Calculated properties

dehydrated amorphous SiO$_2$ with strained, exposed Si sites and 1.4 free OH/nm², C atom (bonded to 3 H and C) of intact adsorbed Si(nPr)(OMe)3, θ = 0.69 nm⁻²; PBEsol ΔSCF on r2SCAN+rVV10 geometries (remark: not checked against measurements; one small patch, and a learned potential made the glass; the surface is metastable, as it has a lower form); core-level C 1s binding-energy shift (relative to C bonded to 3 H and C in gaseous Si(nPr)(OMe)3): 0.54 eV